Simulation summary

HSE06 on r2SCAN geometries predicts that a Ga atom (neighbours O at 1.83, 1.84, 1.85 and 1.87 Å; nearest metal Ga at 3.06 Å; 4.98 Å from the defect) at an O vacancy holding one H (charge 0; as H on metal; the missing O was bonded to 2 Ga and 1 Zn; nearest metals Zn at 1.8 Å, Ga at 1.9 Å, Ga at 2.1 Å, Zn at 3.4 Å and Ga at 3.5 Å) in amorphous Ga-Zn-O with Ga:Zn = 1:1 (remark: not checked against measurements; a learned potential made the glass; this method's Ga and In couplings were 30 to 70% too small in two measured radicals; the isotropic part lacks core polarization; this form is never the stable one in HSE06) has a Fermi contact term of the ⁶⁹Ga nucleus of 59.2 MHz, a principal hyperfine parameter Aii(⁶⁹Ga), smallest by absolute value of 56.7 MHz, an intermediate-magnitude principal component of the gallium-69 hyperfine interaction of 57.1 MHz and a ⁶⁹Ga hyperfine principal value (largest in magnitude) of 63.8 MHz.
LAK on r2SCAN geometries gives a Ga atom (neighbours O at 1.85, 1.85 and 1.88 Å; nearest metal Zn at 2.69 Å; 1.95 Å from the defect) with the most spin in its sphere at an O vacancy (charge +1; the missing O was bonded to 1 In, 1 Ga and 1 Zn; nearest metals Zn at 1.9 Å, Ga at 2.0 Å, In at 2.6 Å, Ga at 2.6 Å and In at 2.9 Å) in InGaZnO4 with an amorphous structure (remark: not checked against measurements; a learned potential made the glass; it may ionize in a larger cell; the isotropic part lacks core polarization; this form is never the stable one in HSE06) a Fermi contact term of the ⁶⁹Ga nucleus of 2165 MHz, a principal hyperfine parameter Aii(⁶⁹Ga), smallest by absolute value of 2086 MHz, an intermediate-magnitude principal component of the gallium-69 hyperfine interaction of 2087 MHz and a ⁶⁹Ga hyperfine principal value (largest in magnitude) of 2323 MHz.
r²SCAN gives a Ga atom (neighbours O at 1.77, 1.83 and 1.93 Å; H at 1.75 Å; nearest metal Ga at 3.14 Å; 1.75 Å from the defect) with the most spin in its sphere at an O vacancy holding two H (charge +1; as H2; the missing O was bonded to 1 In and 2 Ga; nearest metals Ga at 1.9 Å, Ga at 2.2 Å, In at 2.4 Å, Ga at 3.3 Å and Ga at 3.6 Å) in amorphous In-Ga oxide (In:Ga = 1:5) (remark: not checked against measurements; a learned potential made the glass; this method's Ga and In couplings were 30 to 70% too small in two measured radicals; the isotropic part lacks core polarization; this form is never the stable one in HSE06) a Fermi contact term of the ⁶⁹Ga nucleus of 1324 MHz, a principal hyperfine parameter Aii(⁶⁹Ga), smallest by absolute value of 1254 MHz, an intermediate-magnitude principal component of the gallium-69 hyperfine interaction of 1257 MHz and a ⁶⁹Ga hyperfine principal value (largest in magnitude) of 1460 MHz.
r²SCAN gives a Ga atom (neighbours O at 1.82, 1.85, 1.86 and 1.92 Å; nearest metal In at 3.01 Å; 4.53 Å from the defect) at an O vacancy (charge +1; the missing O was bonded to 2 In, 1 Ga and 1 Zn; nearest metals In at 2.0 Å, In at 2.0 Å, Ga at 2.2 Å, Zn at 2.5 Å and Zn at 3.6 Å) in amorphous In-Ga-Zn-O (In:Ga:Zn = 1:3:2) (remark: not checked against measurements; a learned potential made the glass; this method's Ga and In couplings were 30 to 70% too small in two measured radicals; the isotropic part lacks core polarization; this form is never the stable one in HSE06) a Fermi contact term of the ⁶⁹Ga nucleus of 155 MHz, a principal hyperfine parameter Aii(⁶⁹Ga), smallest by absolute value of 149 MHz, an intermediate-magnitude principal component of the gallium-69 hyperfine interaction of 149 MHz and a ⁶⁹Ga hyperfine principal value (largest in magnitude) of 167 MHz.
LAK on r2SCAN geometries gives a Ga atom (neighbours O at 1.82, 1.85 and 1.86 Å; nearest metal Ga at 3.04 Å; 1.89 Å from the defect) with the most spin in its sphere at an O vacancy holding one H (charge 0; as H on metal; the missing O was bonded to 2 Ga and 1 Zn; nearest metals Ga at 1.9 Å, Zn at 2.5 Å, Ga at 2.7 Å, Zn at 3.1 Å and Zn at 3.2 Å) in amorphous In-Ga-Zn-O (In:Ga:Zn = 1:1:2) (remark: not checked against measurements; a learned potential made the glass; the isotropic part lacks core polarization; this form is never the stable one in HSE06) a Fermi contact term of the ⁶⁹Ga nucleus of 2128 MHz, a principal hyperfine parameter Aii(⁶⁹Ga), smallest by absolute value of 2051 MHz, an intermediate-magnitude principal component of the gallium-69 hyperfine interaction of 2052 MHz and a ⁶⁹Ga hyperfine principal value (largest in magnitude) of 2282 MHz.
r²SCAN gives a Ga atom (neighbours O at 1.83, 1.85, 1.92 and 1.97 Å; nearest metal Ga at 2.85 Å; 4.82 Å from the defect) at an O vacancy holding one H (charge 0; as H on metal; the missing O was bonded to 3 Ga; nearest metals Ga at 1.9 Å, Ga at 2.0 Å, Ga at 2.4 Å, Ga at 3.4 Å and Ga at 3.6 Å) in amorphous Ga2O3 (remark: not checked against measurements; a learned potential made the glass; it may ionize in a larger cell; this method's Ga and In couplings were 30 to 70% too small in two measured radicals; the isotropic part lacks core polarization; this form is never the stable one in HSE06) a Fermi contact term of the ⁶⁹Ga nucleus of 431 MHz, a principal hyperfine parameter Aii(⁶⁹Ga), smallest by absolute value of 426 MHz, an intermediate-magnitude principal component of the gallium-69 hyperfine interaction of 427 MHz and a ⁶⁹Ga hyperfine principal value (largest in magnitude) of 439 MHz.
LAK on r2SCAN geometries gives a Ga atom (neighbours O at 1.78, 1.87 and 1.89 Å; nearest metal Ga at 2.77 Å; 1.82 Å from the defect) with the most spin in its sphere at an O vacancy (charge +1; the missing O was bonded to 2 Ga and 2 Zn; nearest metals Ga at 1.8 Å, Ga at 2.0 Å, Zn at 2.5 Å, Zn at 2.5 Å and Zn at 2.8 Å) in amorphous Ga-Zn-O with Ga:Zn = 2:1 (remark: not checked against measurements; a learned potential made the glass; the isotropic part lacks core polarization; this form is never the stable one in HSE06) a Fermi contact term of the ⁶⁹Ga nucleus of 1112 MHz, a principal hyperfine parameter Aii(⁶⁹Ga), smallest by absolute value of 1059 MHz, an intermediate-magnitude principal component of the gallium-69 hyperfine interaction of 1062 MHz and a ⁶⁹Ga hyperfine principal value (largest in magnitude) of 1215 MHz.
HSE06 on r2SCAN geometries gives a Ga atom (neighbours O at 1.86, 1.90, 1.92, 1.98 and 2.07 Å; nearest metal Ga at 2.87 Å; 4.14 Å from the defect) at an O vacancy (charge +1; the missing O was bonded to 1 In and 2 Ga; nearest metals Ga at 1.5 Å, Ga at 2.1 Å, In at 2.2 Å, Ga at 3.4 Å and Ga at 3.4 Å) in amorphous In-Ga-O with In:Ga = 1:2 (remark: not checked against measurements; a learned potential made the glass; this method's Ga and In couplings were 30 to 70% too small in two measured radicals; the isotropic part lacks core polarization; this form is never the stable one in HSE06) a Fermi contact term of the ⁶⁹Ga nucleus of 12.4 MHz, a principal hyperfine parameter Aii(⁶⁹Ga), smallest by absolute value of 10.9 MHz, an intermediate-magnitude principal component of the gallium-69 hyperfine interaction of 11.2 MHz and a ⁶⁹Ga hyperfine principal value (largest in magnitude) of 15.2 MHz.
r²SCAN gives a Ga atom (neighbours O at 1.82, 1.85, 1.87 and 1.87 Å; nearest metal Ga at 3.02 Å; 4.5 Å from the defect) at an O vacancy holding one H (charge 0; as H on metal; the missing O was bonded to 2 Ga and 1 Zn; nearest metals Ga at 1.8 Å, Zn at 2.0 Å, Ga at 2.2 Å, Ga at 2.6 Å and Ga at 2.8 Å) in amorphous Ga-Zn oxide (Ga:Zn = 5:1) (remark: not checked against measurements; a learned potential made the glass; this method's Ga and In couplings were 30 to 70% too small in two measured radicals; the isotropic part lacks core polarization; this form is never the stable one in HSE06) a Fermi contact term of the ⁶⁹Ga nucleus of 87.8 MHz, a principal hyperfine parameter Aii(⁶⁹Ga), smallest by absolute value of 85.5 MHz, an intermediate-magnitude principal component of the gallium-69 hyperfine interaction of 85.6 MHz and a ⁶⁹Ga hyperfine principal value (largest in magnitude) of 92.3 MHz.
HSE06 on r2SCAN geometries predicts that a Ga atom (neighbours O at 1.85, 1.86 and 1.90 Å; nearest metal In at 3.03 Å; 1.81 Å from the defect) with the most spin in its sphere at an O vacancy (charge +1; the missing O was bonded to 2 In, 1 Ga and 1 Zn; nearest metals Ga at 1.8 Å, In at 2.2 Å, In at 2.6 Å, Zn at 2.7 Å and Ga at 3.7 Å) in amorphous In-Ga-Zn oxide (In:Ga:Zn = 3:1:2) (remark: not checked against measurements; a learned potential made the glass; it may ionize in a larger cell; this method's Ga and In couplings were 30 to 70% too small in two measured radicals; the isotropic part lacks core polarization; this form is never the stable one in HSE06) has a Fermi contact term of the ⁶⁹Ga nucleus of 2676 MHz, a principal hyperfine parameter Aii(⁶⁹Ga), smallest by absolute value of 2603 MHz, an intermediate-magnitude principal component of the gallium-69 hyperfine interaction of 2605 MHz and a ⁶⁹Ga hyperfine principal value (largest in magnitude) of 2821 MHz.
LAK on r2SCAN geometries gives a Ga atom (neighbours O at 1.86, 1.89 and 1.91 Å; nearest metal Ga at 3.13 Å; 1.99 Å from the defect) with the most spin in its sphere at an O vacancy (charge +1; the missing O was bonded to 3 Ga; nearest metals Ga at 2.0 Å, Ga at 2.0 Å, Ga at 2.4 Å, In at 3.4 Å and Ga at 3.7 Å) in amorphous In-Ga-O with In:Ga = 1:1 (remark: not checked against measurements; a learned potential made the glass; it may ionize in a larger cell; the isotropic part lacks core polarization; this form is never the stable one in HSE06) a Fermi contact term of the ⁶⁹Ga nucleus of 3628 MHz, a principal hyperfine parameter Aii(⁶⁹Ga), smallest by absolute value of 3551 MHz, an intermediate-magnitude principal component of the gallium-69 hyperfine interaction of 3551 MHz and a ⁶⁹Ga hyperfine principal value (largest in magnitude) of 3781 MHz.
LAK on r2SCAN geometries gives a Ga atom (neighbours O at 1.87, 1.89, 1.90 and 1.92 Å; nearest metal In at 3.06 Å; 1.97 Å from the defect) at an O vacancy (charge +1; the missing O was bonded to 1 In, 1 Ga and 1 Zn; nearest metals Zn at 1.7 Å, Ga at 2.0 Å, In at 2.2 Å, Ga at 2.8 Å and Zn at 3.5 Å) in amorphous In-Ga-Zn oxide (In:Ga:Zn = 2:1:1) (remark: not checked against measurements; a learned potential made the glass; it may ionize in a larger cell; the isotropic part lacks core polarization; this form is never the stable one in HSE06) a Fermi contact term of the ⁶⁹Ga nucleus of 57.0 MHz, a principal hyperfine parameter Aii(⁶⁹Ga), smallest by absolute value of 48.0 MHz, an intermediate-magnitude principal component of the gallium-69 hyperfine interaction of 49.0 MHz and a ⁶⁹Ga hyperfine principal value (largest in magnitude) of 74.0 MHz.
LAK on r2SCAN geometries predicts that the metal with the most spin at an O vacancy (charge +1) in amorphous In-Ga-Zn-O (In:Ga:Zn = 4:2:3) (remark: not checked against measurements; a learned potential made the glass; the isotropic part lacks core polarization; such forms are almost never the stable ones; some sites may ionize in a larger cell) has an isotropic ⁶⁹Ga hyperfine coupling (mean over 8 sites where that is Ga) of 1807 MHz, an isotropic ⁶⁹Ga hyperfine coupling (lowest of 8 sites where that is Ga) of 567 MHz, an isotropic ⁶⁹Ga hyperfine coupling (highest of 8 sites where that is Ga) of 2942 MHz and a scatter (1σ) of the isotropic ⁶⁹Ga hyperfine coupling (over 8 sites where that is Ga) of 799 MHz.
r²SCAN gives a Ga atom (neighbours O at 1.82, 1.85, 1.86 and 1.89 Å; nearest metal Ga at 3.14 Å; 4.35 Å from the defect) at an O vacancy (charge +1; the missing O was bonded to 1 In and 2 Ga; nearest metals In at 1.2 Å, Ga at 2.6 Å, Ga at 3.1 Å, Ga at 3.3 Å and Zn at 3.4 Å) in amorphous In-Ga-Zn-O (In:Ga:Zn = 1:4:1) (remark: not checked against measurements; a learned potential made the glass; this method's Ga and In couplings were 30 to 70% too small in two measured radicals; the isotropic part lacks core polarization; this form is never the stable one in HSE06) a Fermi contact term of the ⁶⁹Ga nucleus of 43.9 MHz, a principal hyperfine parameter Aii(⁶⁹Ga), smallest by absolute value of 40.8 MHz, an intermediate-magnitude principal component of the gallium-69 hyperfine interaction of 41.3 MHz and a ⁶⁹Ga hyperfine principal value (largest in magnitude) of 49.6 MHz.
r²SCAN gives a Ga atom (neighbours O at 1.85, 1.85 and 1.86 Å; nearest metal Zn at 3.05 Å; 1.82 Å from the defect) with the most spin in its sphere at an O vacancy (charge +1; the missing O was bonded to 1 In, 2 Ga and 1 Zn; nearest metals Ga at 1.8 Å, Zn at 2.3 Å, Ga at 2.4 Å, In at 2.5 Å and Ga at 3.6 Å) in amorphous In-Ga-Zn-O (In:Ga:Zn = 1:2:1) (remark: not checked against measurements; a learned potential made the glass; this method's Ga and In couplings were 30 to 70% too small in two measured radicals; the isotropic part lacks core polarization; this form is never the stable one in HSE06) a Fermi contact term of the ⁶⁹Ga nucleus of 2053 MHz, a principal hyperfine parameter Aii(⁶⁹Ga), smallest by absolute value of 1983 MHz, an intermediate-magnitude principal component of the gallium-69 hyperfine interaction of 1983 MHz and a ⁶⁹Ga hyperfine principal value (largest in magnitude) of 2192 MHz.
LAK on r2SCAN geometries gives a Ga atom (neighbours O at 1.81, 1.81 and 1.84 Å; nearest metal In at 3.01 Å; 1.91 Å from the defect) with the most spin in its sphere at an O vacancy (charge +1; the missing O was bonded to 2 In and 2 Ga; nearest metals Ga at 1.9 Å, In at 2.0 Å, In at 2.6 Å, Ga at 2.7 Å and Zn at 3.0 Å) in amorphous In-Ga-Zn-O (In:Ga:Zn = 2:3:1) (remark: not checked against measurements; a learned potential made the glass; the isotropic part lacks core polarization; this form is never the stable one in HSE06) a Fermi contact term of the ⁶⁹Ga nucleus of 1175 MHz, a principal hyperfine parameter Aii(⁶⁹Ga), smallest by absolute value of 1110 MHz, an intermediate-magnitude principal component of the gallium-69 hyperfine interaction of 1113 MHz and a ⁶⁹Ga hyperfine principal value (largest in magnitude) of 1300 MHz.
HSE06 on r2SCAN geometries gives a Ga atom (neighbours O at 1.83, 1.91 and 1.93 Å; nearest metal Ga at 3.02 Å; 2.03 Å from the defect) with the most spin in its sphere at an O vacancy holding one H (charge 0; as H on metal; the missing O was bonded to 1 Ga and 3 Zn; nearest metals Ga at 2.0 Å, Zn at 2.0 Å, Zn at 2.3 Å, Zn at 2.6 Å and Ga at 3.5 Å) in amorphous Ga-Zn-O with Ga:Zn = 1:2 (remark: not checked against measurements; a learned potential made the glass; this method's Ga and In couplings were 30 to 70% too small in two measured radicals; the isotropic part lacks core polarization; this form is never the stable one in HSE06) a Fermi contact term of the ⁶⁹Ga nucleus of 3214 MHz, a principal hyperfine parameter Aii(⁶⁹Ga), smallest by absolute value of 3141 MHz, an intermediate-magnitude principal component of the gallium-69 hyperfine interaction of 3141 MHz and a ⁶⁹Ga hyperfine principal value (largest in magnitude) of 3359 MHz.